{"formula": "CrHgRbF₆", "sg": "P312, no. 149", "xc": "HSE06 hybrid DFT", "theoretical band-gap energy [eV]": 4.11}
{"formula": "SnZnSm", "sg": "P6₃/mmc, no. 194", "xc": "r2SCAN meta-GGA", "remark": "4f levels left out", "theoretical band-gap energy [eV]": 0.00}
{"formula": "CsNa2CrS4", "sg": "I-42m", "xc": "r²SCAN+rVV10", "theoretical band-gap energy [eV]": 0.24}
{"formula": "Zn2MoO4(TeO3)", "sg": "P21", "xc": "HSE06 hybrid DFT", "theoretical band-gap energy [eV]": 4.80}
{"formula": "Ni₉ZnO₁₀", "sg": "P1̄, no. 2", "xc": "HSE06 hybrid DFT", "theoretical band-gap energy [eV]": 4.11}
{"formula": "SnZrMg₂", "sg": "P4/mmm, no. 123", "xc": "r2SCAN meta-GGA", "theoretical band-gap energy [eV]": 0.00}
{"formula": "NiMgPbF₆", "sg": "P3̄1c, no. 163", "xc": "HSE06 hybrid DFT", "theoretical band-gap energy [eV]": 5.99}
{"formula": "PdThPH", "sg": "P6̄m2, no. 187", "xc": "HSE06 hybrid DFT", "theoretical band-gap energy [eV]": 0.00}
{"formula": "Ni₇Hf₃P₄", "sg": "C2/m, no. 12", "xc": "r2SCAN meta-GGA", "theoretical band-gap energy [eV]": 0.00}
{"formula": "MnFe3Co4", "sg": "P4/mmm", "xc": "r2SCAN meta-GGA", "theoretical band-gap energy [eV]": 0.00}
{"formula": "SnCdCu₂SeS₃", "sg": "Cm, no. 8", "xc": "HSE06 hybrid DFT", "theoretical band-gap energy [eV]": 0.98}
{"formula": "Cs5AsP4Se12", "sg": "P42/m", "xc": "HSE06 hybrid DFT", "theoretical band-gap energy [eV]": 2.39}